Simulation summary

Compound  Symmetry  System  Functional  Remark  Result
monoclinic gallium oxide  -  fluorine-on-oxygen substitution paired with a nitrogen-on-oxygen substitution  r2SCAN  -  (1+/2+) defect level above the top of the valence band 0.14 eV; (0/1+) defect level above the top of the valence band 1.06 eV
anatase (titanium dioxide)  -  carbon-on-oxygen substitution  r2SCAN with HSE06 band edges  further charges may be stable  (2-/4+) defect level above the top of the valence band 3.04 eV; (2-/4+) defect level below the bottom of the conduction band 0.60 eV
Cs1 Se3 Te1  P2_1/c  nitrogen-on-selenium substitution, crystallographic site 4e, x/a = 0.12, y/b = 0.6, z/c = 0.47  r2SCAN+rVV10 with HSE06 band edges  further charges may be stable  (1-/0) defect level above the top of the valence band 0.22 eV; (1-/0) defect level below the bottom of the conduction band 1.08 eV
CaSiN2  Pbca  Tb on Ca's site, site 8c at 0.15 0.23 0.19  r2SCAN with HSE06 band edges  further charges may be stable; 4f levels left out  (0/1+) defect level above the top of the valence band 3.87 eV; (0/1+) defect level below the bottom of the conduction band 0.88 eV
magnesium sesquicarbide  C2/m  phosphorus-on-carbon substitution, Wyck. 4i, x/a = 0.2, y/b = 0, z/c = 0.24  HSE06  further charges may be stable  (1-/1+) defect level above the top of the valence band 1.22 eV; (1-/1+) defect level below the bottom of the conduction band 1.08 eV
baddeleyite-type hafnium oxide  -  carbon-on-oxygen substitution paired with a vacant oxygen site  HSE06  -  (0/4+) defect level above the top of the valence band 2.48 eV; (0/4+) defect level below the bottom of the conduction band 3.20 eV; (1-/0) defect level above the top of the valence band 4.53 eV; (1-/0) defect level below the bottom of the conduction band 1.16 eV; (2-/1-) defect level above the top of the valence band 4.83 eV; (2-/1-) defect level below the bottom of the conduction band 0.86 eV
Mg6TiO8  Fm-3m  Cl on O's site, site 24e at 0.23 0 0  HSE06  -  (0/1+) defect level above the top of the valence band 4.12 eV; (0/1+) defect level below the bottom of the conduction band 1.35 eV
HgCd2SeS2  Cmc21  F on S's site  r2SCAN+rVV10 with HSE06 band edges  -  (1-/1+) defect level above the top of the valence band 1.27 eV; (1-/1+) defect level below the bottom of the conduction band 0.12 eV